DFT results

When N₂S₄O₂ [P1̄] is calculated with r²SCAN+rVV10 shifted to the HSE06 gap, the long-wavelength refractive index is 2.07, the ion-clamped dielectric constant is 4.30, the n(589 nm) is 2.21, the long-wavelength birefringence is 0.759, the birefringence Δn at 589 nm is 0.967 and the Abbe no. is 8.8.